alpha-quartz germanium(IV) oxide (P3$_{1}$21), interstitial hydrogen atom paired with a vacancy on the germanium sublattice, charge 0, spin 1/2, about C1 symmetry, nucleus: O with 1 Ge at 1.78 Å, with the most spin / HSE06 hybrid DFT / principal component of A(¹⁷O) with the smallest absolute value 98.2 MHz / principal component of A(¹⁷O) with the second-largest magnitude 102 MHz / ¹⁷O principal hyperfine coupling constant (largest in magnitude) -315 MHz / A$_{iso}$^core(¹⁷O) 118 MHz
amorphous In-Zn oxide (In:Zn = 1:5), Zn atom (bonded to 4 O; to 5 O without the defect; 3.57 Å from the defect) at interstitial H (charge -1; as H on metal; nearest metals Zn at 1.7 Å, Zn at 1.7 Å, Zn at 1.9 Å, Zn at 3.1 Å and Zn at 3.2 Å) / LAK on r2SCAN geometries (remark: such values missed their lab check; a learned potential made the glass; usually not the lowest form at this charge) / ⁶⁷Zn quadrupole coupling C_Q (eQV_zz/h) -21.8 MHz
*CHCHCHCHCHO → *CHCHCHCHCO + *H over Pt(111) / r2SCAN+rVV10//rev-vdW-DF2 (remark: the same calculation in rev-vdW-DF2 missed its lab check) / activation barrier relative to the adsorbed reactant 0.40 eV
Cu (Fm-3m), Ta-P pair (Ta on Cu's site and P on Cu's site), 108-site supercell / PBEsol on rescaled r2SCAN geometries (remark: not checked against measurements; only an order of magnitude, with no vibrational entropy) / common logarithm of the equilibrium pair formation constant at 100 °C (pairs over the product of unbound solutes, each normalised per host atom, at infinite dilution) 5.1 / common logarithm of the equilibrium pair formation constant at 400 °C (pairs over the product of unbound solutes, each normalised per host atom, at infinite dilution) 3.3